r²SCAN gives the (103) BaIr2P2 surface (I4/mmm) (terminated by Ir over P) a workfunction of 3.8 eV.

r²SCAN gives MoP (I4_1md) a shortest Mo–P bond length of 2.45 angstrom.

HSE gives the (112) CdZnTe2 surface (P-4m2) (terminated by Te over CdZn, from the bulk band edges) an IP of 5.6 eV.

HSE predicts that N replacing O in fergusonite LuNbO4 (site (0.25, 0.03, 0.79), multiplicity 8, Wyckoff letter f) has an ε(2+/3+) − E_v of 1.16 eV and an E_c − ε(2+/3+) of 4.06 eV.

HSE predicts that the (001) CaFeF5 surface (P2_1/c) (terminated by half a plane of F over F, Fe, F, F, F, 2 Ca, F, F, F, Fe, F, 2 F and F, from the bulk band edges) has an IP of 9.5 eV.

r²SCAN predicts that a random solid solution of La0.75Mg0.25CoGe (P4/nmm) has a heat of formation of -0.5 eV per atom.

r2SCAN with HSE06 band edges predicts that interstitial H in LaZnSbO (P4/nmm) has an ε(-/+) − E_v of 0.17 eV and an E_c − ε(-/+) of 0.41 eV.

r2SCAN with HSE06 band edges gives Sm2CoScO6 (P21/c) (remark: only lower bounds) a p-type pinning energy E_pin(p) − E_VBM of 0.20 eV and an n-type doping limit below the CBM of 1.35 eV.